| Compound | Case | Theory | Remark | Result |
|---|---|---|---|---|
| pristine rutile GeO$_{2}$(110) | etch step CHF3(g) → CHF2 (on 1 O) + F (on 1 Ge) (CHF3 breaking its C-F bond), cell area 1.07 nm² | rev-vdW-DF2//r2SCAN+rVV10 | not checked against measurements; a lower path may exist; sensitive to the slab's thickness | ΔE‡ relative to the adsorbed reactants 1.15 eV; ΔE‡ measured from the separated reactants 0.66 eV; reverse activation energy 2.06 eV; overall E$_{a}$ (max. rise from any state to a later state) 1.15 eV |
| amorphous SiO$_{2}$ terminated with 2.1 OSiMe3 and 2.1 OH per nm² | C atom (in C4H8O; bonded to 2 H and 2 C; one of 2 alike) of reacted butanal (turned into C5H11O (with CH3 from the slab, on Si)), surface coverage 0.69 nm⁻² | PBEsol ΔSCF on r2SCAN+rVV10 geometries | its lab check passed, but had no case like this; one small patch, and a learned potential made the glass; the surface is metastable, as it has a lower form; other products may be lower | C 1s core-level binding energy (CLBE, from the surface's pre-adsorption vacuum level, aligned to one measured peak) 289.31 eV |